{"formula": "F on O's site in amorphous In-Ga-Zn oxide (In:Ga:Zn = 4:2:3)", "case": "mean over sites, Fermi level at the conduction band minimum, against ½F2 and ½O2", "xc": "DFT-r2SCAN", "remark": "a learned potential made the glass; not checked against measurements", "formation energy (charge +1) [eV]": -1.22}